Computed values

Calculations on hexagonal Sn3ReS8 [P-6m2, hexagonal] with LDA (VWN) yield an electronic density of states near the Fermi level (within about 0.4 eV) of 0.232 states/eV per atom. Calculations on trigonal Cr2WMoN4 [P3m1, trigonal] (+2.4% biaxial strain parallel to (0001)) with PBE yield an electronic density of states near the Fermi level (within about 0.4 eV) of 0.652 states/eV per atom, a strain energy of 20.93 meV/atom and a half-trace of the in-plane stress tensor (compression negative) of 15.06 GPa.